Computed values

Calculations on brittle cleavage along a (111) sheet of Ni solutes occupying Cu lattice sites in Cu in No. 225 (4.52 Ni per nm² or 1 per 4 primitive cells of the plane, neutral cell, cut between atomic planes 2.06 Å apart) with RPBE on rescaled r2SCAN geometries (remark: not checked against measurements) yield a change in rigid work of separation per Ni atom relative to the pure crystal of 0.26 eV, a maximum traction under rigid separation (estimated at the r2SCAN peak-traction opening) of 18.9 GPa and a relative change in peak traction compared with the pure crystal, estimated at the r2SCAN peak opening of 9.0 %.